Calculated properties

| formula | space group | case | method | remark | result |
|---|---|---|---|---|---|
| GaRbSbH(11$\bar{2}$0) surface | P3m1, trigonal | 10.9 Å film | HSE06 | - | computed E$_g$^dir 2.275 eV |
| Au$_2$Pt$_7$(10$\bar{1}$0) surface | P$\bar{3}$1m, trigonal | 8.4 Å film | PET-OMAD-S (machine-learned potential) | - | E$_{surf}$ 1.83 J m⁻² |
| ordered Cs$_{0.5}$Na$_{2.5}$Bi(11$\bar{2}$0) surface | P3m1, trigonal | 10.9 Å film | mTASK | - | computed E$_g$^dir 1.568 eV |
| vacancy-ordered double perovskite Cs2TeBr6 | Fm-3m | I substituting for Br, 1 in 24 | PBEsol | - | energy of substitution 0.37 eV |
| In$_3$S$_4$ | P$\bar{1}$, triclinic | - | GAM | - | near-Fermi-level density of states (DOS, window half-width ≈ 0.4 eV) 0.246 states/eV per atom |
| Ir$_2$O$_2$F$_3$(001) surface | C2/c, monoclinic | 5.4 Å film | r2SCAN | - | near-Fermi-level density of states (DOS, window half-width ≈ 0.2 eV) 0.685 states/eV per atom |
| Cu$_7$Ir | Pmmm, orthorhombic | - | r2SCAN | - | near-Fermi-level density of states (DOS, window half-width ≈ 0.4 eV) 0.450 states/eV per atom |
| Ag2CuPS4 | I-4 | (100) surface, 5.5 Å film | PBEsol | - | E$_{surf}$ 0.44 J m⁻² |
| PdYAs(11$\bar{2}$0) surface | P6$_3$mc, hexagonal | 4.3 Å film | TASK | - | computed E$_g$^dir 1.556 eV |
| CrBa$_5$N$_5$ | C2/m, monoclinic | - | r2SCAN+rVV10 | - | computed largest energy gap near the Fermi level 0.444 eV; computed energy of the lowest unoccupied state relative to the highest occupied state 0.212 eV |
| Bi$_2$AgF$_8$ | C2/m, monoclinic | neutral Bi vacancy, 33-atom cell | r2SCAN | - | average nearest-neighbor outward relaxation at the defect site 0.171 Å; largest displacement of a host atom 0.762 Å |
| Au$_8$PdAgSr$_2$ | P$\bar{6}$m2, hexagonal | - | BEEF-vdW | doubtful | near-Fermi-level density of states (DOS, window half-width ≈ 0.4 eV) 0.320 states/eV per atom |